C40 TiSi2 [P6222], at 300 K
functional: DFT-r2SCAN
remark: metallic, and in good metals electrons carry most of the heat; the lattice part leaves out scattering by electrons, so may be too high
electronic thermal conductivity from the Wiedemann–Franz law at 300 K: 54 W/m·K
lattice thermal conductivity κ$_{L}$: 22 W/m·K
lattice thermal conductivity κ$_{pure}$ of isotopically pure material: 23 W/m·K
lattice thermal conductivity κ$_{L}$ for 100 nm grains: 14 W/m·K
thermal diffusivity of the lattice: 8.5 mm²/s
isochoric heat capacity Cv: 2.56 MJ/(m³ K)
heat-capacity-weighted anharmonic linewidth (% of frequency): 0.31
experiment: TiSi2 (Fddd): thermal conductivity = 46.4 W/(m K) (293 K)